According to PBEsol, InLi (Pm$\bar{3}$m) has a G$_H$ of 23.19 GPa, an aggregate Young's modulus Y (VRH) of 57.22 GPa, a C$_{11}$ of 49.14 GPa, a C$_{12}$ of 29.12 GPa, a C$_{44}$ of 40.25 GPa and a ν (Hill average) of 0.234.